Formula & Symmetry & Method & Formation energy [eV per atom] \\
\hline
SrLa2TiO6 & R-3 & SevenNet-0 (machine-learned potential) & -3.23 \\
La2Y2BiSb & Imma & DFT-PBEsol & -0.82 \\